Within r2SCAN, SiO2 (P3121) (α-quartz structure, in shear on (0001) along [-12-10], other stresses relaxed) (remark: the indices depend on the axes' setting, which may be turned 180° about c from the usual one; past the first instability in r2SCAN) is found to have a shortest Si-O bond length at the first stress peak, for bonds of the unstrained structure of 1.59 angstrom and a d_max(Si–O) at the first stress peak, over neighbour pairs of the unstrained crystal of 1.63 angstrom. Within r2SCAN, the recoil ejection of HfF from the surface of rearranged form of amorphous HfO2 with F, then modified (O replaced by 2 F: 1.7 per nm²) (outward normal kick, whole HfF moiety, anchored by 1 Hf-O and 6 Hf-F bonds, Hf 1.76 Å below the highest atom, 1.19 nm² cell, 0 K) (remark: a learned potential made the glass) is found to have a Hf–O internuclear separation for the bond holding it to the surface before the recoil is applied of 2.74 angstrom, a mean Hf–F anchoring bond length, pre-kick of 2.13 angstrom, a Hf-F bond length within the group before the kick of 1.86 angstrom, a summed Bader atomic charges of the moiety before the momentum kick of 2.16 e, a Bader charge on the kicked Hf atom before the kick of 2.79 e and an average Bader charge on the bonded F neighbours prior to recoil of -0.74 e.